Q: What does r2SCAN ΔSCF on r2SCAN+rVV10 geometries give for a surface N atom (bonded to H and Al, and to C of the adsorbate; accepting 2 H bonds from N, donating an H bond to N; level with the adsorbate-free surface's top heavy atom) beside reacted CF2 (turned into CHF2 (with H from the slab, on N)) on AlN(0001) with 0.75 ML NH2 and 0.25 ML NH3 together capping every top Al atom (adsorbed at a surface density of 1.00 × 10¹⁴ per cm²) (remark: its lab check passed, but had no case like this; the slab has an unscreened polarization field; other products may be lower)?
A: The N 1s XPS shift due to final-state effects, measured from the substrate's own peak is 0.93 eV.